Calculations on CsIn3Pb (Cmcm) with Eliashberg theory (on r²SCAN's linear response, with PBEsol's spin-orbit correction) yield a Sommerfeld coefficient γ in r2SCAN, with any correction for spin-orbit coupling of 3.49 mJ/(mol K²), a superconducting temperature by anisotropic Eliashberg theory in r2SCAN, with any correction for spin-orbit coupling of 0.0 K, an electron-phonon coupling λ of 0.35, a superconducting temperature by isotropic Eliashberg theory of 0.0 K, a product of λ and the phonons' mean square energy in r2SCAN, with any correction for spin-orbit coupling of 24 meV² and a logarithmic mean energy of the phonons that couple in r2SCAN, with any correction for spin-orbit coupling of 6.1 meV.